DFT results

[LAK with a full core hole on r²SCAN geometries] amorphous 10:1:1 indium-gallium-zinc oxide, O atom (neighbours In at 2.16 Å (which has 5 O), In at 2.18 Å (5 O), Zn at 2.22 Å (5 O), In at 2.29 Å (6 O); 2.15 Å from the defect) at an O vacancy (charge +2; the missing O was bonded to 2 In and 1 Zn; nearest metals Zn at 1.7 Å, In at 2.5 Å, In at 2.6 Å, In at 3.4 Å and In at 3.5 Å) (remark: such values missed their lab check; a learned potential made the glass): O K-edge absorption onset shift relative to the same atom without the defect = -0.04 eV, O K-edge NEXAFS centroid shift referenced to the same atom without the defect = -0.14 eV